First-principles data

PtMo2Ti3 (Cmmm, no. 65) by PBEsol => density of states within about 0.4 eV of the Fermi level 0.822 states/eV per atom, shear modulus (Hill average) 69.32 GPa, Young's modulus (Hill average) 186.4 GPa, Poisson's ratio (Hill average) 0.344, longitudinal speed of sound in a polycrystal 5.489 km/s, transverse speed of sound in a polycrystal 2.674 km/s